Crystal, Symmetry, System, Theory, Result
Ta4IrCu3, Pmmm, +1.5% uniaxial strain along [010], DFT-r2SCAN, first-shell Ir bond distance (max.) 2.804 Å; mean strain normal to the load axis -0.625 %
Hf2FeIr3, Cmmm, -0.75% uniaxial strain along [001], DFT-PBEsol, first-shell Ir bond distance (max.) 2.955 Å; mean strain normal to the load axis 0.327 %
Ni3Ir7, C2/m, +1.5% biaxial strain parallel to (001), DFT-PBEsol, first-shell Ir bond distance (max.) 2.717 Å; perpendicular strain ε⊥ along the (001) normal -1.185 %
IrMg2Ca, Cmcm, +1% biaxial strain parallel to (001), DFT-r2SCAN, first-shell Ir bond distance (max.) 3.082 Å; perpendicular strain ε⊥ along the (001) normal -0.798 %
PdPt2IrSi4, Pm, uniaxial [001] strain of -1.6%, DFT-PBEsol, first-shell Ir bond distance (max.) 2.896 Å; mean strain normal to the load axis 0.558 %
Ir3Ag2Co2, Cm, -0.8% biaxial strain parallel to (001), DFT-PBEsol, first-shell Ir bond distance (max.) 3.167 Å; perpendicular strain ε⊥ along the (001) normal 0.875 %
Ga4PtIrSr2, Amm2, -1.5% biaxial strain parallel to (001), DFT-r2SCAN, first-shell Ir bond distance (max.) 2.544 Å; perpendicular strain ε⊥ along the (001) normal 1.324 %
Ga4CoIrSc2, Amm2, -2% biaxial strain parallel to (001), DFT-r2SCAN, first-shell Ir bond distance (max.) 2.888 Å; perpendicular strain ε⊥ along the (001) normal 1.898 %
GaIrCa2O6, C2/m, +1.5% biaxial strain parallel to (010), DFT-r2SCAN, first-shell Ir bond distance (max.) 2.004 Å; perpendicular strain ε⊥ along the (010) normal -1.393 %
Al2CuIr2MnZr2, Fmm2, +2.25% biaxial strain parallel to (100), DFT-r2SCAN, first-shell Ir bond distance (max.) 3.276 Å; perpendicular strain ε⊥ along the (100) normal -1.831 %
NiIr2Se4, C2/m, -2.4% uniaxial strain along [001], DFT-r2SCAN, first-shell Ir bond distance (max.) 2.808 Å
Ir3B2, Imma, uniaxial [001] strain of -1%, DFT-r2SCAN, first-shell Ir bond distance (max.) 2.315 Å; mean strain normal to the load axis 0.284 %